Calculated properties

DD-PBE0 on HSE06 geometries predicts that a pair made of Hf on the Zr site and a native O interstitial in monoclinic zirconia (charge +1, spin 1/2, about C1 symmetry, nucleus: Zr with 8 O at 2.10 to 2.30 Å, 2.19 Å from the atom with the most spin) (remark: this charge is never the stable one; the isotropic part is numerically unsure by about 3 MHz; the isotropic part lacks core polarization) has an isotropic ⁹¹Zr hyperfine coupling a of 8.65 MHz.
r²SCAN on HSE06 geometries predicts that a pair made of Al on the Hf site and N on the O site in ordered Hf0.5Zr0.5O2 (Pc, No. 7) (polar orthorhombic phase, Hf and Zr in alternate (001) planes, charge +1, spin 1/2, on the O site with 2 Hf and 1 Zr at a mean 2.11 Å, about C1 symmetry, nucleus: Zr with 7 O at 2.04 to 2.30 Å, 3.08 Å from the atom with the most spin) (remark: the isotropic part is numerically unsure by about 3 MHz; the isotropic part lacks core polarization; in a test radical the isotropic part was over 25% off the all-electron value) has an isotropic ⁹¹Zr hyperfine coupling a of -18.0 MHz.